Computed values

CaNiVO5 (space group P-1) by r2SCAN+U -> largest atomic moment 1.61 μB, magnetisation 0.00 T, size of the spin polarisation at Fermi level 0.00 %, lead of parallel spins over the best other order -5.7 meV per magnetic atom
rhombohedral MnCo3Al4 (space group R-3m), (01-18) face by DFT-r2SCAN -> work function 4.72 eV
rhombohedral Zr5Pd6Sn9 (space group R3m), (0001) face by DFT-r2SCAN -> adsorption energy of CO by r2SCAN -0.27 eV
rhombohedral La4CuAl3O12 (space group R-3) by DFT-r2SCAN -> largest atomic moment 1.04 μB, magnetisation 0.00 T, lead of parallel spins over the best other order -10 meV per magnetic atom
orthorhombic RbLi6(BO3)2F (space group Pnma) by DFT-r2SCAN -> depth of the self-trapped hole's level 2.62 eV, hole self-trapping energy 1.01 eV
cubic Cu12Ga3Al (space group Im-3m), (111) face, slab: large by RPBE -> adsorption energy of H by RPBE -0.05 eV, adsorption energy of CH3 by RPBE 1.03 eV, adsorption energy of H less that of CH3 by RPBE -1.08 eV
monoclinic Li7CuHf4O12 (space group P2) by DFT-r2SCAN -> net magnetic moment 0.00 μB per atom
ZnMnN2 (space group P3m1), compare: mixture by DFT (LDA) -> volume in LDA 9.38 Å³ per atom, formation energy in LDA -0.240 eV per atom, largest moment on an atom in LDA 2.33 μB